DFT results

formula; space group; case; functional; remark; result
(1 1 0) Al4RhRu3 surface; P4/mmm, no. 123; thickness t = 10.5 Å; SOGGA; doubtful: it includes the strain energy of another functional's geometry; surface energy 2.69 J/m2
Mo6VNb; P4/mmm, no. 123; Re_Mo (site 2 of 3), 1 out of 24; r2SCAN+SOC; -; substitution energy -0.29 eV
Mn2CoSb; F-43m; (110) surface, 6.3 Å film; r²SCAN; doubtful: it includes the strain energy of another functional's geometry; surface energy 0.57 J/m2
PdGeS3; -; Fe_Pd in a sheet, 1 out of 4; HSE06; doubtful: it includes the strain energy of another functional's geometry; substitution energy 0.98 eV
Cu2UAs2; P-3m1, no. 164; -; OFR2; -; "density of states within about 0.4 eV of the Fermi level 0.607 states/eV per atom; spin polarisation near the Fermi level 84.80 %; largest spin moment on one atom 2.011 μB"
(1 1 0) AlCr surface; P4/nmm, no. 129; thickness t = 12.6 Å; HSE06; -; work function 4.60 eV
2H-WTe2; P63/mmc; sheet, 2 layers; LDA; -; electron affinity 3.95 eV
TiMnO4; P21/c; S substituting for O (next to 1 Mn and 2 Ti), 1 in 24; AM05; -; "net spin moment of the cell 0.027 μB; largest spin moment on one atom 2.579 μB"